DFT results

Formula; Case; Functional; Remark; Result
amorphous HfO2 with 6.7 OH per nm²; "reaction O-H* + GaMe3 → O-GaMe2* + CH4 (GaMe3 = trimethylgallium) at a full inhibitor layer of aniline (bound by aniline + OH* → C6H6N* + H2O; 4.2 per nm²), less one molecule per cell,, 1.19 nm² cell, gas at 10 Pa"; transition-state theory on rev-vdW-DF2//r2SCAN+rVV10; "not checked against measurements; one patch of a glass that a learned potential made; with estimated vibrations"; "lg(r_net / s⁻¹) per site, competing pathways excluded, T = 150 °C -3.7; lg(r_net / s⁻¹) per site, competing pathways excluded, T = 250 °C -3.7; lg(r_net / s⁻¹) per site, competing pathways excluded, T = 350 °C -3.6"
Ru(0001) + (2×2)-O_hcp at θ = 1/4; "reaction HfCl4 → HfCl3* + Cl* at a full inhibitor layer of butanethiol (bound by BuSH → C4H9S* + ½ H2; 5.7 per nm²), less one molecule per cell,, supercell area 1.76 nm², p_gas = 10 Pa"; transition-state theory on r2SCAN+rVV10; "not checked against measurements; from a constrained structure, not a true saddle; the inhibitors move aside, over an unknown barrier; the reference layer relaxed to a lower form; the top may be a constrained point on the way into the layer; with estimated vibrations"; "Arrhenius Ea of the reaction from the adsorbed state at 250 °C 0.69 eV; log10 of the first-order pre-exponential factor for reaction of the adsorbed species in s⁻¹ at 250 °C 12.1; log10 of the rate constant from the adsorbed state in s⁻¹ at 250 °C 5.4; decadic logarithm of the reverse reaction rate constant, k in s⁻¹, at 250 °C 1.0; log10 of forward reaction events per site per second at 250 °C, disregarding the reverse reaction -4.6"
TiN(111), with a full layer of O in the places of the next N, and H on one O in three; reaction Ru(C6H6)(chd) → Ru(C6H6)* + chd (Ru(C6H6)(chd) = (benzene)(1,3-cyclohexadiene)ruthenium), 0.93 nm² cell; r2SCAN+rVV10; "crowded by its periodic images; its electronic state is in doubt"; "dTS(Ru–O) of the bond formed in the reaction 2.25 Å; Ru-C interatomic distance at the TS geometry (min. of 4 bonds broken in the reaction) 2.64 Å; longest of the 4 scissile Ru–C bond lengths in the TS geometry 4.43 Å; lower bound for the imaginary normal-mode frequency of the first-order saddle point 50 cm⁻¹"
methylated amorphous SiO2 (a model of SiOCH), with 2.8 Si-CH3 and 1.4 OH per nm², carrying the product of O-H* + WCl5 → O-WCl4* + HCl; reaction WCl4* + H2 → WHCl3* + HCl, 1.45 nm² cell; r2SCAN+rVV10; "one patch of a glass that a learned potential made; the reference surface relaxed to a lower form; the slab may have a lower form"; length of the new W-H bond in the product 1.68 Å